(101)-oriented Cr2La3N6 surface [I4/mmm], film thickness 11.2 Å by DFT-HSE06 → calculated bandgap energy 0.00 eV
Zn8Ir, (100)-oriented slab, slab thickness ca. 8 Å, Miller indices {110} referred to the underlying cubic lattice by HISS+SOC → calculated bandgap energy 0.00 eV
TlZnCsF4 [Fmm2] by MN12-SX → calculated bandgap energy 5.23 eV
Zr3ZnN [Cmcm], (110) surface, 9.5 Å film by HSEsol → calculated bandgap energy 0.00 eV
TiCaN2 [Pmmn] by HISS → calculated bandgap energy 2.53 eV
(10-10)-oriented Ga2Cu3Mg surface [P63/mmc], film thickness 3.6 Å by HISS → calculated bandgap energy 0.00 eV
Cu2ZnIn2Se2S3 [Cm] by SG4 → calculated bandgap energy 0.00 eV
SnNiIr7Ge3 [Cm] by HSEsol → calculated bandgap energy 0.00 eV